Compound, System, Theory, Remark, Result
α-cristobalite SiO2(101) surface with 4.9 single silanol groups per nm², "band of the O-H stretch of weakly hydrogen-bonded OH bonded to Si (the higher in wavenumber of 2 such; one mode per cell) at the reacting site before the step O-Hf(C5H5)2Cl* + H2O → O-Hf(C5H5)2(OH)* + HCl (earlier: HfCp2Cl2 binds at O-H and loses Cl as HCl), 1.6 nm² surface cell", r²SCAN+rVV10, not checked against measurements, IR band intensity per simulation cell (electric field along the surface normal) 6.3 km/mol
a-HfO2 (6.7 OH/nm²), "recoil ejection of OH from the surface, 8.147 eV center-of-mass recoil of OH along the outward normal, with its O atom 1.41 Å below the highest atom and 2 O-Hf bonds to the substrate, cell area 1.19 nm², T = 0 K, one trajectory", r²SCAN molecular dynamics, a learned potential made the glass, "peak restoring force on the OH group 3.66 eV/Å; OH displacement along the outward normal at peak force 0.71 Å; θ of ejected OH (from the normal, on clearing the surface) 11 deg; surface-parallel component of the OH translational energy at escape 0.04 eV; kinetic energy of OH in its center-of-mass frame as it clears the surface 0.06 eV; kinetic energy in the slab upon escape of the OH species 0.63 eV"